Simulation summary

Compound, Case, Theory, Remark, Thermodynamic charge-state transition energy (0/-1) from the valence band top of ZnO [eV]
interstitial H near the interface of amorphous Al2O3 on ZnO(11-20), "0.8 Å deep on the ZnO side of interface 1, q = +1 bonds to 1 O, q = -1 bonds to 2 Zn", HISS, one site in one model; a metastable level in HSE06; the same calculation in HSE06 missed its lab check, 1.79